Simulation summary

Compound & Space group & Case & Method & Remark & Result \\
\hline
Ti$_2$SiO$_6$ & Cc & - & MACE-MPA-0 (machine-learned potential) & - & ΔH$_{mix}$ relative to SiO$_2$ (C2/c) and TiO$_2$ (C2/c) 18.58 meV/atom \\
WCl3Br & Immm & neutral Cl-on-Br antisite, 30-atom cell, from the pure elements & r²SCAN+D3(BJ) & - & formation enthalpy -0.3 eV \\
La$_2$SbSe & R$\bar{3}$m & (11$\bar{2}$0) face, 4.4-Å-thick slab & PBEsol & doubtful & density of states within about 0.2 eV of the Fermi energy 0.706 states/eV per atom \\
delta-Pd$_2$Al$_3$ & P$\bar{3}$m1 & - & MS-B86bl & - & density of states within about 0.4 eV of the Fermi energy 0.235 states/eV per atom \\